First-principles data

formula	case	method	remark	result
H-covered Si(001)-2×1 with unrebonded SB steps	reaction SiHCl(g) + H* → SiH2Cl* (insertion in a surface bond) at a surface Si atom at a step's edge, 4.73 nm² cell	transition-state theory on r2SCAN+rVV10	not checked against measurements	log10 of the rate of crossing the barrier in s⁻¹ (from the gas at 1 Torr, per free site, 800 °C) 4.2; log10 of the rate of crossing the barrier in s⁻¹ (from the gas at 1 Torr, per free site, 1000 °C) 3.8; log10 of the rate constant of crossing the barrier in s⁻¹ (from the adsorbed state, 400 °C) 11.5; log10 of the rate constant of crossing the barrier in s⁻¹ (from the adsorbed state, 600 °C) 11.8; log10 of the rate constant of crossing the barrier in s⁻¹ (from the adsorbed state, 800 °C) 11.9; log10 of the rate constant of crossing the barrier in s⁻¹ (from the adsorbed state, 1000 °C) 12.0
amorphous SiO2 surface with 1.4 free OH/nm²	etch step (*O)2SiF2 + HF(g) → (*O)SiF3 + *OH (HF breaking the Si-O back bond; once the site has reacted with 1 HF), cleavage of the 1.60 Å bond of the Si initially coordinated by F at 1.58 and 1.58 Å and O at 1.59 and 1.60 Å, cell area 1.45 nm²	transition-state theory on RPBE//r2SCAN+rVV10	r2SCAN+rVV10 missed its lab check on barriers; one patch of a glass that a learned potential made; one site of one small amorphous model; the surface is metastable, as it has a lower form	log10 of the rate of crossing the barrier in s⁻¹ (from the gas at 1 Torr, per free site, 25 °C) -11.7; log10 of the rate of crossing the barrier in s⁻¹ (from the gas at 1 Torr, per free site, 250 °C) -5.7; log10 of the rate of crossing the barrier in s⁻¹ (from the gas at 1 Torr, per free site, 600 °C) -2.4